DFT results

| Compound | Space group | Method | Result |
|---|---|---|---|
| Fr2ReI6 | Fm-3m | r2SCAN+rVV10 | m_e* (DOS) 1.8 m_e; effective conduction band density of states (300 K) 6.3e+19 per cm³; energy distance to the next-lowest conduction band with the same spin orientation 0.15 eV; m_h* 1.3 m_e; m*_DOS,h 3.1 m_e; VB effective density of states at 300 K 1.3e+20 per cm³ |
| TlEuBr3 | Cmcm | r2SCAN+rVV10 | m_e* (DOS) 0.30 m_e; effective conduction band density of states (300 K) 4e+18 per cm³; energy distance to the next-lowest conduction band with the same spin orientation 0.57 eV; energy distance to the bottom of the conduction band of opposite spin 0.20 eV; m_h* 30 m_e; m*_DOS,h 25 m_e |
| monoclinic C12H20N2OSi | No. 4 | r2SCAN+rVV10 | m_e* (DOS) 15 m_e; effective conduction band density of states (300 K) 1.5e+21 per cm³; energy distance from the lowest conduction band to the next 0.00 eV; m_h* 6.0 m_e; m*_DOS,h 8.7 m_e; VB effective density of states at 300 K 6.5e+20 per cm³ |
| orthorhombic Dy4Bi2S9 | No. 62 | DFT-r2SCAN | m_e* (DOS) 0.80 m_e; effective conduction band density of states (300 K) 1.8e+19 per cm³; energy distance from the lowest conduction band to the next 0.00 eV; m_h* 1.1 m_e; m*_DOS,h 1.7 m_e; VB effective density of states at 300 K 5.5e+19 per cm³ |